C15H12N2O [P21]; r2SCAN+rVV10; volume 9 A^3/atom
Ca4YSe5 [I4/mmm]; r2SCAN+rVV10; volume 25 A^3/atom
RbNaInI3 [P21/m]; r2SCAN+rVV10; volume 42 A^3/atom
HfZnIn [P-6m2]; DFT (r2SCAN); volume 19 A^3/atom
Th5Sc3 [P4/mmm]; DFT (r2SCAN); volume 30 A^3/atom
RbNaIn2Br8 [I-4m2]; r2SCAN+rVV10; volume 39 A^3/atom
Sr3Zn2Al9 [Immm]; DFT (r2SCAN); volume 21 A^3/atom
Ba3Co(CN)3 [P63/m]; DFT (r2SCAN); volume 21 A^3/atom
Sc3Co8Ge [R3m]; DFT (r2SCAN); volume 13 A^3/atom
Rb2MgV3F12 [C2/m]; r2SCAN+U; volume 15 A^3/atom
Mg8In3Ga2 [Cmmm]; DFT (r2SCAN); volume 23 A^3/atom
Cu3NiF6 [C2/m]; r2SCAN+U; volume 13 A^3/atom
CsPd2Cl8 [P2/m]; r2SCAN+rVV10; volume 28 A^3/atom
Sr2MgCuZn2 [Ibam]; DFT (r2SCAN); volume 26 A^3/atom
YZnSi [P-6m2]; DFT (r2SCAN); volume 20 A^3/atom
Mg4Au2In5 [P2/m]; DFT (r2SCAN); volume 22 A^3/atom